hybrid DFT (HSE06) predicts that Lu2TiO5 [Pnma] has a calculated bandgap of 5.1 eV.
hybrid DFT (HSE06) predicts that MoV₂Se₄S₂ [P3m1, #156] has a calculated bandgap of 0.9 eV.